Task: estimate the r²SCAN result for the (110) surface of MgHfIr2 (Fm-3m) (11.2 Å film).
Answer: average distance from each atom to its closest neighbor 2.686 Å, film thickness t from the outermost nuclear positions 9.633 Å and minimum nearest-neighbour distance 2.614 Å

Q: What does HSE give for a (100) slab of sodium aluminum selenide NaAlSe2 (I4/mcm, no. 140) (7.5 Å thick film)?
A: The average distance from each atom to its closest neighbor is 2.569 Å, the film thickness t from the outermost nuclear positions is 6.548 Å and the minimum nearest-neighbour distance is 2.398 Å.

Task: estimate the GGA-PBEsol result for a (100)-cut slab of titanium rhodium silicide TiRhSi (around 12 angstroms thick, outermost titanium swapped out for tantalum).
Answer: average distance from each atom to its closest neighbor 2.432 Å, separation of the outermost nuclei along the surface normal 11.27 Å and distance from a substituent to the closest unsubstituted atom of the slab 2.561 Å

Task: estimate the r²SCAN result for a (11-20) slab of Ir-Co compound Ir3Co4 (R-3m, no. 166) (6.6 Å thick film).
Answer: average distance from each atom to its closest neighbor 2.419 Å, film thickness t from the outermost nuclear positions 5.147 Å and minimum nearest-neighbour distance 2.333 Å

Task: estimate the r²SCAN result for a (001) slab of Nb-Rh compound NbRh (P2_1/m, no. 11) (9.7 Å thick film).
Answer: average distance from each atom to its closest neighbor 2.646 Å, film thickness t from the outermost nuclear positions 7.606 Å and minimum nearest-neighbour distance 2.619 Å

Q: What does GGA-PBEsol give for a (100) slab of barium gold phosphide BaAu2P4 (Fddd, no. 70) (6.5 Å thick film)?
A: The average distance from each atom to its closest neighbor is 2.380 Å, the film thickness t from the outermost nuclear positions is 5.576 Å and the minimum nearest-neighbour distance is 2.168 Å.

Task: estimate the HSE result for a (001) slab of orthorhombic antiperovskite Sr3SiO (14.1 Å thick film).
Answer: average distance from each atom to its closest neighbor 2.640 Å, film thickness t from the outermost nuclear positions 13.23 Å and minimum nearest-neighbour distance 2.437 Å

Q: What does HSE give for a (110) slab of Ga2AsSb (Pmn2_1, no. 31) (8.1 Å thick film)?
A: The average distance from each atom to its closest neighbor is 2.541 Å, the film thickness t from the outermost nuclear positions is 7.372 Å and the minimum nearest-neighbour distance is 2.443 Å.

Q: What does r²SCAN give for a (111) slab of calcium tin oxide Ca6Sn2O (Fm-3m, no. 225) (22.5 Å thick film)?
A: The average distance from each atom to its closest neighbor is 2.637 Å, the film thickness t from the outermost nuclear positions is 19.82 Å and the minimum nearest-neighbour distance is 2.400 Å.

Task: estimate the GGA-PBEsol result for a (100)-cut slab of Au-Ag compound Au2Ag3 (around 10 angstroms thick, outermost silver swapped out for cadmium).
Answer: average distance from each atom to its closest neighbor 2.766 Å, separation of the outermost nuclei along the surface normal 7.648 Å and distance from a substituent to the closest unsubstituted atom of the slab 2.747 Å

Task: estimate the GGA-PBEsol result for a (010) slab of Mn-Pt-Ni compound Mn2Pt6Ni (Fmmm, no. 69) (11.3 Å thick film) (remark: not the ground state).
Answer: average distance from each atom to its closest neighbor 2.573 Å, film thickness t from the outermost nuclear positions 9.159 Å and minimum nearest-neighbour distance 2.531 Å

Q: What does r²SCAN give for the (110) surface of Ta3V (Fm-3m) (6.8 Å film)?
A: The average distance from each atom to its closest neighbor is 2.725 Å, the film thickness t from the outermost nuclear positions is 4.522 Å and the minimum nearest-neighbour distance is 2.670 Å.

Q: What does GGA-PBEsol give for a (11-20) film of SrIrNiZn (about 8 Å thick, with Pt for the outermost Ir)?
A: The average distance from each atom to its closest neighbor is 2.536 Å, the separation of the outermost nuclei along the surface normal is 6.479 Å and the distance from a substituent to the closest unsubstituted atom of the slab is 2.428 Å.

Q: What does GGA-PBEsol give for the (010) surface of Fe2HfSi2 (Pbcm) (10.4 Å film) (remark: doubtful)?
A: The average distance from each atom to its closest neighbor is 2.349 Å, the film thickness t from the outermost nuclear positions is 9.833 Å and the minimum nearest-neighbour distance is 2.207 Å.

Q: What does r²SCAN give for the (100) surface of Ti2Mo2N3 (I4/mmm) (6.3 Å film)?
A: The average distance from each atom to its closest neighbor is 2.039 Å, the film thickness t from the outermost nuclear positions is 4.424 Å and the minimum nearest-neighbour distance is 1.974 Å.

Q: What does GGA-PBEsol give for a (100) slab of Li2SnO3 (lithium stannate) (Cmc2_1, no. 36) (15.1 Å thick film)?
A: The average distance from each atom to its closest neighbor is 1.923 Å, the film thickness t from the outermost nuclear positions is 13.46 Å and the minimum nearest-neighbour distance is 1.847 Å.

Q: What does r²SCAN give for a (001) slab of vanadium germanide VGe (P2_13, no. 198) (4.8 Å thick film)?
A: The average distance from each atom to its closest neighbor is 2.395 Å, the film thickness t from the outermost nuclear positions is 3.298 Å and the minimum nearest-neighbour distance is 2.287 Å.

Q: What does GGA-PBEsol give for a (100) slab of lead tin selenide PbSnSe2 (P4/nmm, no. 129) (8.5 Å thick film)?
A: The average distance from each atom to its closest neighbor is 2.802 Å, the film thickness t from the outermost nuclear positions is 6.346 Å and the minimum nearest-neighbour distance is 2.770 Å.

Task: estimate the HSE result for a (001) slab of lanthanum chromium sulfide LaCrS3 (Pnma, no. 62) (13.0 Å thick film).
Answer: average distance from each atom to its closest neighbor 2.513 Å, film thickness t from the outermost nuclear positions 12.25 Å and minimum nearest-neighbour distance 2.403 Å

Task: estimate the r²SCAN result for the (11-20) surface of La2BiTe (R-3m) (4.6 Å film).
Answer: average distance from each atom to its closest neighbor 3.133 Å, film thickness t from the outermost nuclear positions 2.781 Å and minimum nearest-neighbour distance 3.126 Å

Q: What does r²SCAN give for the (100) surface of stannite Cu2CdGeSe4 (I-42m) (8.6 Å film)?
A: The average distance from each atom to its closest neighbor is 2.360 Å, the film thickness t from the outermost nuclear positions is 8.786 Å and the minimum nearest-neighbour distance is 2.247 Å.

Task: estimate the GGA-PBEsol result for the (110) surface of RbTlS (C2/m) (16.8 Å film).
Answer: average distance from each atom to its closest neighbor 2.904 Å, film thickness t from the outermost nuclear positions 16.06 Å and minimum nearest-neighbour distance 2.658 Å

Q: What does r²SCAN give for the (010) surface of Sr2CaAu (Pnma) (5.2 Å film)?
A: The average distance from each atom to its closest neighbor is 3.099 Å, the film thickness t from the outermost nuclear positions is 3.744 Å and the minimum nearest-neighbour distance is 3.072 Å.

Task: estimate the HSE result for the (10-11) surface of Na3Bi (P-3c1) (10.3 Å film).
Answer: average distance from each atom to its closest neighbor 3.139 Å, film thickness t from the outermost nuclear positions 9.343 Å and minimum nearest-neighbour distance 3.047 Å

Task: estimate the HSE result for a (11-20) slab of Cd2Zn3S2Se3 (R3m, no. 160) (8.0 Å thick film).
Answer: average distance from each atom to its closest neighbor 2.400 Å, film thickness t from the outermost nuclear positions 7.018 Å and minimum nearest-neighbour distance 2.274 Å

Q: What does r²SCAN give for a (110) slab of yttrium indium nitride Y2InN (Cmcm, no. 63) (10.3 Å thick film)?
A: The average distance from each atom to its closest neighbor is 2.453 Å, the film thickness t from the outermost nuclear positions is 9.229 Å and the minimum nearest-neighbour distance is 2.185 Å.

Q: What does GGA-PBEsol give for a (001)-cut slab of Fe-Co-Ni compound FeCoNi (ca. 11 Å thick, in the ordered crystal's own setting, outermost Fe sites occupied by Mn)?
A: The average distance from each atom to its closest neighbor is 2.396 Å, the separation of the outermost nuclei along the surface normal is 10.05 Å and the distance from a substituent to the closest unsubstituted atom of the slab is 2.443 Å.

Q: What does GGA-PBEsol give for a (11-20) slab of Ge2STe (R3m, no. 160) (6.0 Å thick film)?
A: The average distance from each atom to its closest neighbor is 2.486 Å, the film thickness t from the outermost nuclear positions is 4.159 Å and the minimum nearest-neighbour distance is 2.231 Å.

Task: estimate the HSE result for a (010) slab of Ca2SiS4 (calcium thiosilicate) (Fddd, no. 70) (11.9 Å thick film).
Answer: average distance from each atom to its closest neighbor 2.309 Å, film thickness t from the outermost nuclear positions 11.65 Å and minimum nearest-neighbour distance 2.113 Å

Task: estimate the r²SCAN result for the (111) surface of Mg2Rh6C (Fm-3m) (9.0 Å film).
Answer: average distance from each atom to its closest neighbor 2.170 Å, film thickness t from the outermost nuclear positions 6.930 Å and minimum nearest-neighbour distance 1.984 Å

Task: estimate the HSE result for a (100) slab of rubidium thallium bromide Rb2TlBr3 (Immm, no. 71) (9.5 Å thick film).
Answer: average distance from each atom to its closest neighbor 3.242 Å, film thickness t from the outermost nuclear positions 7.299 Å and minimum nearest-neighbour distance 3.133 Å

Task: estimate the GGA-PBEsol result for a (110)-cut slab of Hf-Au-Cu-In compound HfAuCuIn (around 9 angstroms thick, outermost copper swapped out for silver).
Answer: average distance from each atom to its closest neighbor 2.772 Å, separation of the outermost nuclei along the surface normal 7.791 Å and distance from a substituent to the closest unsubstituted atom of the slab 2.852 Å